DFT results

RPBE//r2SCAN+rVV10 run on F-terminated Ge(110) (one F per surface Ge atom), etch step (*Ge)GeF3 + H2O(g) → *GeH + GeF3(OH)(g) (H2O breaking the last Ge-Ge back bond; once the site has reacted with 2 F2), periodic slab with a lateral area of 1.36 nm² (remark: r2SCAN+rVV10 missed its lab check on barriers; a higher saddle may lie on the way; the saddle covers only a later part of the step) finished: forward barrier from the adsorbed state = 0.47 eV, ΔETS vs. isolated reactants = 0.52 eV, effective barrier (largest energy rise from an earlier to a later state along the pathway, including desorption) = 0.52 eV
r2SCAN+rVV10 run on α-cristobalite SiO2(101) with 4.9 single silanols per nm², reaction O-AlMe(OiPr)* + H2 → O-AlH(OiPr)* + CH4 (co-reactant's ligand exchange; following O-H* + AlMe2(OiPr) → O-AlMe(OiPr)* + CH4; the grafted Al is bonded to one O and one OH of the surface), 1.63 nm² cell (remark: this method missed its lab check on barriers) finished: forward barrier from the adsorbed state = 1.86 eV, ΔETS (vs. separated reactants) = 1.79 eV, activation barrier for the reverse reaction, starting from the adsorbed products = 2.15 eV, effective barrier with desorption included (largest climb from any state to a later one along the reaction path) = 1.86 eV